Computed values

According to r2SCAN meta-GGA, cesium zirconium gallium antimonide (CsZr₄Ga₂Sb₂) (space group Cmmm) has a density of 6.48 g/cm³, an energy above competing phases of -1 meV/atom, a cohesive energy of 4.58 eV/atom and a states at Fermi level of 0.35 per eV per atom.

At the r²SCAN+rVV10 level, chalcopyrite LiGaSe₂ shows a density of 4.24 g/cm³, an energy above competing phases of -75 meV/atom and a cohesive energy of 3.56 eV/atom. Measurements on LiGaSe2 (Pna21) find a density of 4.24 g/cm³ (single crystal, calculated from X-ray cell).